DFT results

## otherwise H-covered Si(110), reaction PH3(g) → PH2* + H* (dissociative adsorption) at two bonded surface atoms (bare Si and bare Si), 1.25 nm² cell
RPBE//r²SCAN+rVV10 results
remark: r2SCAN+rVV10 missed its lab check on barriers
energy barrier measured from the adsorbed state: 0.55 eV
apparent activation energy (TS relative to the separated reactants): 0.08 eV
barrier for the reverse reaction: 1.82 eV

## amorphous indium gallium oxide with an atomic In:Ga ratio of 1:5, O atom (bonded to 1 In and 2 Ga; 3.76 Å from the defect) at interstitial H (charge +1; as a hydroxyl; nearest metals Ga at 2.4 Å, Ga at 2.5 Å, In at 2.7 Å, Ga at 2.8 Å and Ga at 3.0 Å)
r2SCAN results
remark: such values missed their lab check; a learned potential made the glass
¹⁷O quadrupolar coupling constant C_Q: 4.00 MHz
EFG asymmetry parameter η: 0.41